α-cristobalite SiO2(101) with 4.9 single silanols per nm², band of the O-H stretch of OH bonded to Hf and Si (one mode per cell) at the reacting site after the step Hf-O-H* + SiH3(NiPr2) → Hf-O-SiH3* + HNiPr2 (earlier: HfCl4 binds at O-H and loses Cl as HCl, then H2O replaces the grafted group's Cl with OH, releasing HCl (three times)), 1.6 nm² cell
functional: r2SCAN+rVV10
remark: the product may have lower forms
mean length of the stretching bonds: 0.969 Å
Cartesian force constant between the bond's two atoms (along the bond): 46.3 eV/Å²

β-Si3N4(0001) with 6.0 NH2 and 6.0 NH per nm², band of the antisymmetric N-H stretch of hydrogen-bonded NH2 bonded to Si (one mode per cell) at the reacting site after the step Mo(CO)6 → Mo(CO)5* + CO, 1.5 nm² cell
functional: r2SCAN+rVV10
remark: the product may have lower forms
mean length of the stretching bonds: 1.010 Å
Cartesian force constant between the bond's two atoms (along the bond): 42.0 eV/Å²
hydrogen-bond length from H to N or O: 2.22 Å

AlN(10-10), with one NH2 on each top Al and one H on each top N, band of the Al-N stretch of NH2 bonded to Al (mixed with the motion of the slab's own bonds; 2 modes per cell) at the reacting site before the step N-H* + HfCl4 → N-HfCl3* + HCl, 0.9 nm² cell
functional: HSE06-D3(BJ)
mean length of the stretching bonds: 1.828 Å

clean Si(111)-2×2 with adatoms, band of the symmetric P-H stretch of PH2 bonded to Si (one mode per cell) at the reacting site after the step PH3(g) → PH2* + H* (at an adatom and the nearest rest atom (bare Si and bare Si)), 1.5 nm² cell
functional: r2SCAN+rVV10
remark: the product may have lower forms
mean length of the stretching bonds: 1.424 Å
Cartesian force constant between the bond's two atoms (along the bond): 19.4 eV/Å²

fluorinated α-Al2O3(0001), with 5.1 terminal F and 5.1 bridging F per nm², band of the Al-F stretch of F bonded to Al (mixed with the motion of the slab's own bonds; 7 modes per cell), supercell cross-section 1.4 nm²
functional: PBEsol
mean length of the stretching bonds: 1.636 Å

amorphous HfO2 with 6.7 OH/nm², band of the O-H stretch of OH bonded to Hf (one mode per cell), supercell cross-section 1.2 nm²
functional: r2SCAN+rVV10
remark: one small patch, and a learned potential made the glass
mean length of the stretching bonds: 0.959 Å
Cartesian force constant between the bond's two atoms (along the bond): 50.8 eV/Å²